Simulation summary

compound  symmetry  system  method  remark  result
amorphous In-Ga-Zn-O (In:Ga:Zn = 4:1:1)  -  Ga atom (neighbours O at 1.84, 1.90, 2.01, 2.03 and 2.03 Å; nearest metal Zn at 2.81 Å), defect-free quenched configuration #6  LAK ΔSCF on r2SCAN geometries  not checked against measurements; a learned potential made the glass  EB(Ga 2p) − ⟨EB(Ga 2p, defect-free film)⟩ 0.10 eV
amorphous SiO2 film on amorphous InGaZnO4  -  Ga atom (bonded to 5 O at 1.87 to 2.04 Å; bonded to the added O; 3.0 Å into the amorphous InGaZnO4 from the interface) at interstitial O (charge -2; 1.8 Å into the amorphous InGaZnO4 from the interface) in a stack  PBEsol ΔSCF on HSE06 geometries  atoms' shifts narrowly missed their lab check; one small model of the interface; includes a wider rearrangement of the stack  Ga 2p core-level shift (CLS) referenced to the same atom in the defect-free cell -0.88 eV; Ga 2p core-level shift in the initial-state approximation, with respect to the same atom in the absence of the defect -0.96 eV; ΔEB^final(Ga 2p), screening term only, vs. the same atom without the defect 0.08 eV
amorphous GaZnO_x (Ga/Zn = 1/1)  -  Ga atom (neighbours O at 1.81, 1.82, 1.84 and 1.89 Å; nearest metal Zn at 3.03 Å), defect-free quenched configuration #8  r2SCAN ΔSCF  not checked against measurements; a learned potential made the glass  EB(Ga 2p) − ⟨EB(Ga 2p, defect-free film)⟩ 0.34 eV
amorphous In-Ga-Zn-O (In:Ga:Zn = 3:2:1)  -  Ga atom (neighbours O at 1.83, 1.83 and 1.84 Å; H at 1.57 Å; nearest metal Ga at 2.96 Å; 1.57 Å from the defect) at interstitial H (charge -1; as H on metal; nearest metals Ga at 1.6 Å, Zn at 1.8 Å, Ga at 2.9 Å, Ga at 3.2 Å and In at 3.4 Å)  r2SCAN ΔSCF  not checked against measurements; a learned potential made the glass; usually not the lowest form at this charge; without the cell's charged background, about 0.2 eV higher per unit of positive charge  EB(Ga 2p) − ⟨EB(Ga 2p, defect-free film)⟩ -0.16 eV
amorphous In-Ga-Zn-O (In:Ga:Zn = 1:4:1)  -  Ga atom (neighbours O at 1.84, 1.85, 1.90, 1.94 and 2.03 Å; nearest metal Zn at 2.98 Å; 2.53 Å from the defect) at interstitial H (charge +1; as a hydroxyl; nearest metals Zn at 2.4 Å, Ga at 2.5 Å, Ga at 2.5 Å, In at 2.7 Å and In at 2.8 Å)  HSE06 ΔSCF on r2SCAN geometries  not checked against measurements; a learned potential made the glass; without the cell's charged background, about 0.2 eV higher per unit of positive charge  EB(Ga 2p) − ⟨EB(Ga 2p, defect-free film)⟩ -0.27 eV
Al0.25Ga0.75N with Si3N4 films on its polar faces  -  Ga atom (bonded to 4 N at 1.91 to 1.94 Å; 1.9 Å from the defect's centre; 1.5 Å into the Al0.25Ga0.75N from the interface at the N face (000-1) of Al0.25Ga0.75N) at an N dangling bond (backed by three Ga) (charge 0; spin moment 1 μB; 1.0 Å into the Al0.25Ga0.75N from the interface at the N face (000-1) of Al0.25Ga0.75N) in a stack  HSE06 ΔSCF  atoms' shifts narrowly missed their lab check; one small model of the interface; the mean of any spin-split line  Ga 2p binding energy shift referenced to the average in the interior of defect-free Al0.25Ga0.75N 0.29 eV
amorphous GaZnO_x (Ga/Zn = 2/1)  -  Ga atom (neighbours O at 1.80, 1.87 and 1.90 Å; H at 1.60 Å; nearest metal Ga at 2.83 Å; 1.6 Å from the defect) at an O vacancy holding one H (charge +1; as H on metal; the missing O was bonded to 2 Ga and 2 Zn; nearest metals Ga at 1.7 Å, Ga at 2.2 Å, Zn at 2.5 Å, Zn at 2.5 Å and Zn at 2.9 Å)  HSE06 ΔSCF on r2SCAN geometries  not checked against measurements; a learned potential made the glass; without the cell's charged background, about 0.2 eV higher per unit of positive charge  EB(Ga 2p) − ⟨EB(Ga 2p, defect-free film)⟩ 0.13 eV
pseudomorphic Al0.25Ga0.75N/GaN(0001)  -  Ga atom (bonded to 3 N at 1.88 to 1.89 Å and 1 F at 2.19 Å; bonded to the added F; 0.9 Å into the GaN from the interface at the Ga face (0001) of GaN) at an N vacancy with added F (charge +2; 1.6 Å into the GaN from the interface at the Ga face (0001) of GaN) in a stack  r2SCAN ΔSCF on HSE06 geometries  atoms' shifts narrowly missed their lab check; one small model of the interface; the alloy is an ordered stand-in  Ga 2p core-level shift (CLS) referenced to the same atom in the defect-free cell 1.54 eV
4H-SiC  P6_3mc, No. 186  nearest-neighbor P_C–Ga_Si pair, 4H polytype, charge 0, on the C site with 4 Si at 1.89 Å and the Si site with 4 C at 1.89 to 1.90 Å, atom: Ga with 3 C at 1.96 to 1.97 Å and 1 P at 2.20 Å, part of the defect  PBEsol ΔSCF on r2SCAN geometries  such values missed their lab check, which had only other elements  Ga 2p core-level binding energy shift relative to substitutional Ga on the Si site in charge state -1 0.58 eV
amorphous In-Ga-Zn-O (In:Ga:Zn = 10:1:1)  -  Ga atom (with a share of the trapped electrons; neighbours O at 1.91, 1.92 and 1.96 Å; nearest metal In at 2.80 Å; 1.59 Å from the defect) at an O vacancy with one H 3.3 Å away (charge -1; as H on metal; the missing O was bonded to 2 Ga and 1 Zn; the metals nearest to the vacant site are Ga at 1.6 Å, In at 2.0 Å, Ga at 2.2 Å, Zn at 3.3 Å and In at 3.7 Å)  HSE06 ΔSCF on r2SCAN geometries  not checked against measurements; a learned potential made the glass; it may ionize in a larger cell; metals trap two of the electrons, and in HSE06 such forms are almost never as stable as charge +1; includes a lasting rearrangement of the glass; without the cell's charged background, about 0.2 eV higher per unit of positive charge  EB(Ga 2p) − ⟨EB(Ga 2p, defect-free film)⟩ -0.71 eV
gallium nitride (GaN)  -  nearest-neighbor Ga_i–Ca_Ga pair, charge 0, atom: Ga with 3 N at 1.90 to 2.17 Å and 5 Ga at 2.21 to 2.68 Å, part of the defect  PBEsol ΔSCF on r2SCAN geometries  such values missed their lab check, which had only other elements  Ga 2p BE shift vs. pristine crystal 0.00 eV
InGaZnO4 (amorphous)  -  Ga atom (with a share of the trapped electrons; neighbours O at 1.84, 1.91 and 1.91 Å; nearest metal In at 2.64 Å; 1.71 Å from the defect) at an O vacancy with one H 2.2 Å away (charge -1; as H on metal; the missing O was bonded to 1 In, 1 Ga and 1 Zn; the metals nearest to the vacant site are In at 1.6 Å, Ga at 1.7 Å, Zn at 2.5 Å, Zn at 2.7 Å and Ga at 3.7 Å)  HSE06 ΔSCF on r2SCAN geometries  not checked against measurements; a learned potential made the glass; metals trap two of the electrons, and in HSE06 such forms are almost never as stable as charge +1; without the cell's charged background, about 0.2 eV higher per unit of positive charge  EB(Ga 2p) − ⟨EB(Ga 2p, defect-free film)⟩ -0.14 eV
amorphous InGaO_x (In/Ga = 1/2)  -  Ga atom (with a share of the trapped electrons; neighbours O at 1.85, 1.90 and 1.96 Å; nearest metal In at 2.70 Å; 1.51 Å from the defect) at an O vacancy (charge 0; the missing O was bonded to 1 In and 2 Ga; nearest metals Ga at 1.5 Å, In at 1.9 Å, Ga at 2.4 Å, In at 3.2 Å and Ga at 3.6 Å)  LAK ΔSCF on r2SCAN geometries  not checked against measurements; a learned potential made the glass  EB(Ga 2p) − ⟨EB(Ga 2p, defect-free film)⟩ -0.43 eV
amorphous HfO2 film on amorphous In3GaZn2O8  -  Ga atom (bonded to 5 O at 1.88 to 2.05 Å; 3.1 Å from the defect's centre; 3.5 Å into the amorphous In3GaZn2O8 from the interface) at an O vacancy with added 2 H (charge +4; 2.1 Å into the amorphous In3GaZn2O8 from the interface) in a stack  HSE06 ΔSCF  atoms' shifts narrowly missed their lab check; one small model of the interface; includes a wider rearrangement of the stack; the passivant doesn't stay bonded at the defect  Ga 2p core-level shift (CLS) referenced to the same atom in the defect-free cell 0.76 eV
amorphous In-Ga-Zn-O (In:Ga:Zn = 2:3:1)  -  Ga atom (neighbours O at 1.83, 1.84 and 1.95 Å; H at 1.52 Å; nearest metal In at 3.11 Å; 1.52 Å from the defect) at an O vacancy holding two H (charge 0; as two H on metals; the missing O was bonded to 2 In and 2 Ga; nearest metals Ga at 2.2 Å, In at 2.3 Å, In at 2.4 Å, Ga at 2.5 Å and In at 3.4 Å)  LAK ΔSCF on r2SCAN geometries  not checked against measurements; a learned potential made the glass  EB(Ga 2p) − ⟨EB(Ga 2p, defect-free film)⟩ -0.08 eV
amorphous Ga-Zn oxide (Ga:Zn = 5:1)  -  Ga atom (with a share of the trapped electrons; neighbours O at 1.84, 1.90 and 1.91 Å; nearest metal Ga at 2.44 Å; 4.29 Å from the defect) at interstitial H (charge -1; as a hydroxyl; nearest metals Ga at 2.2 Å, Zn at 2.5 Å, Ga at 2.5 Å, Ga at 2.7 Å and Ga at 3.1 Å)  r2SCAN ΔSCF  not checked against measurements; a learned potential made the glass; metals trap two of the electrons; includes a lasting rearrangement of the glass; without the cell's charged background, about 0.2 eV higher per unit of positive charge  EB(Ga 2p) − ⟨EB(Ga 2p, defect-free film)⟩ -1.24 eV
amorphous InGaO_x (In/Ga = 1/5)  -  Ga atom (with a share of the trapped electrons; neighbours O at 1.96, 2.00 and 2.15 Å; nearest metal In at 2.96 Å; 3.25 Å from the defect) at an O vacancy holding one H (charge -1; as H on metal; the missing O was bonded to 3 Ga; nearest metals Ga at 2.0 Å, Ga at 2.2 Å, Ga at 2.2 Å, Ga at 3.4 Å and In at 3.5 Å)  LAK ΔSCF on r2SCAN geometries  not checked against measurements; a learned potential made the glass; it may ionize in a larger cell; metals trap two of the electrons, and in HSE06 such forms are almost never as stable as charge +1; without the cell's charged background, about 0.2 eV higher per unit of positive charge  EB(Ga 2p) − ⟨EB(Ga 2p, defect-free film)⟩ -0.86 eV
amorphous In-Ga-Zn-O (In:Ga:Zn = 2:1:1)  -  Ga atom (with a share of the trapped electrons; neighbours O at 1.88, 1.92 and 1.99 Å; nearest metal Zn at 2.55 Å; 1.58 Å from the defect) at an O vacancy with one H 3.1 Å away (charge -1; as H on metal; the missing O was bonded to 1 Ga and 2 Zn; the metals nearest to the vacant site are Zn at 1.6 Å, Ga at 1.6 Å, Zn at 2.2 Å, Zn at 2.6 Å and In at 3.3 Å)  LAK ΔSCF on r2SCAN geometries  not checked against measurements; a learned potential made the glass; the structure isn't a minimum in HSE06; it may ionize in a larger cell; metals trap two of the electrons, and in HSE06 such forms are almost never as stable as charge +1; without the cell's charged background, about 0.2 eV higher per unit of positive charge  EB(Ga 2p) − ⟨EB(Ga 2p, defect-free film)⟩ -0.76 eV
amorphous In-Ga oxide (In:Ga = 2:1)  -  Ga atom (neighbours O at 1.80, 1.86, 1.88 and 1.89 Å; nearest metal In at 2.98 Å; 2.52 Å from the defect) at an O vacancy (charge +2; the missing O was bonded to 3 Ga; nearest metals Ga at 2.2 Å, Ga at 2.5 Å, Ga at 2.6 Å, Ga at 2.8 Å and Ga at 3.1 Å)  r2SCAN ΔSCF  not checked against measurements; a learned potential made the glass; the structure isn't a minimum in HSE06; without the cell's charged background, about 0.2 eV higher per unit of positive charge  EB(Ga 2p) − ⟨EB(Ga 2p, defect-free film)⟩ 0.53 eV
amorphous In-Ga-Zn-O (In:Ga:Zn = 1:2:1)  -  Ga atom (neighbours O at 1.97, 1.99, 2.00 and 2.00 Å; H at 1.57 Å; nearest metal Ga at 2.99 Å; 1.57 Å from the defect) at interstitial H (charge -1; as H on metal; nearest metals Ga at 1.6 Å, Ga at 2.7 Å, Ga at 2.9 Å, Zn at 3.2 Å and Zn at 3.4 Å)  HSE06 ΔSCF on r2SCAN geometries  not checked against measurements; a learned potential made the glass; usually not the lowest form at this charge; without the cell's charged background, about 0.2 eV higher per unit of positive charge  EB(Ga 2p) − ⟨EB(Ga 2p, defect-free film)⟩ -0.08 eV
amorphous Al2O3 on β-Ga2O3(-201)  -  Ga atom (bonded to 5 O at 1.81 to 2.09 Å; 2.5 Å from the defect's centre; 0.1 Å into the β-Ga2O3 from the interface) at interstitial H (charge +1; 0.1 Å into the amorphous Al2O3 from the interface) in a stack  r2SCAN ΔSCF on HSE06 geometries  atoms' shifts narrowly missed their lab check; one small model of the interface; the glass has partly ordered  Ga 2p core-level shift (CLS) referenced to the same atom in the defect-free cell 0.78 eV
amorphous In-Ga-Zn-O (In:Ga:Zn = 1:3:2)  -  Ga atom (neighbours O at 1.82, 1.84 and 1.86 Å; H at 1.60 Å; nearest metal Zn at 2.99 Å; 1.6 Å from the defect) at an O vacancy with one H 2.2 Å away (charge -1; as H on metal; the missing O was bonded to 3 Ga; the metals nearest to the vacant site are Ga at 1.6 Å, Ga at 1.6 Å, Ga at 2.5 Å, Ga at 3.2 Å and Ga at 3.3 Å)  HSE06 ΔSCF on r2SCAN geometries  not checked against measurements; a learned potential made the glass; metals trap two of the electrons, and in HSE06 such forms are almost never as stable as charge +1; without the cell's charged background, about 0.2 eV higher per unit of positive charge  EB(Ga 2p) − ⟨EB(Ga 2p, defect-free film)⟩ -0.29 eV
SiO2 layer on the (1-100) surface of GaN  -  Ga atom (bonded to 3 N at 1.96 to 1.97 Å and 1 Ga at 2.85 Å; 1.9 Å from the defect's centre; 3.7 Å into the GaN from the interface) at an N vacancy (charge 0; spin moment 1 μB; 4.4 Å into the GaN from the interface) in a stack  HSE06 ΔSCF  atoms' shifts narrowly missed their lab check; one small model of the interface; the mean of any spin-split line  Ga 2p core-level shift (CLS) referenced to the same atom in the defect-free cell -0.23 eV
gallium phosphide (GaP)  -  As_Ga defect, charge +2, atom: Ga with 4 P at 2.34 to 2.42 Å, 3.9 Å from the defect  PBEsol ΔSCF on r2SCAN geometries  such values missed their lab check, which had only other elements; metastable, as the same atoms form a lower defect; one k-point can split like atoms by about 0.3 eV  Ga 2p BE shift vs. pristine crystal 0.61 eV